YScN$_2$ [No. 123] was studied in r2SCAN+rVV10, where its volume per atom equals 13.1 Å³ per atom.